Simulation summary

RuOs2O6 (Pnnm) by PBEsol+DMFT at 600 K, paramagnetic -> correlation-induced mass enhancement calculated with DMFT 1.10, Sommerfeld constant per formula unit calculated within DMFT 22.3 mJ/(mol K²), largest unscreened (instantaneous) local moment along one axis within DMFT 1.41 μ_B, maximum persistent local magnetic moment along one axis in the paramagnetic state (DMFT) 0.20 μ_B, DMFT bandgap E$_{g}$ in the PM phase 0.0 eV